Formula & Case & Theory & Result \\
\hline
ZrO2 + 3.12 at.% Sr (cation basis), orthorhombic Pbca, antipolar, with 1.56% of O sites empty to balance the dopant charge & in-plane lattice fixed to the polar phase's (111) plane at -3% biaxial strain, most stable orientation of this phase, one Zr31SrO63 special quasirandom structure & r2SCAN+rVV10 & mean q_B(Sr) 1.59 e; mean q_B(Zr) 2.68 e; mean q_B(O) -1.34 e \\
polar orthorhombic HfO2 (space group 29) with cation-site Sr at 3.12% and compensating O vacancies on 1.56% of the O sublattice & in-plane lattice fixed to the polar phase's (001) plane at 0% biaxial strain, most stable orientation of this phase, one Hf31SrO63 special quasirandom structure & r2SCAN+rVV10 & mean q_B(Sr) 1.59 e; mean q_B(Hf) 2.73 e; mean q_B(O) -1.37 e \\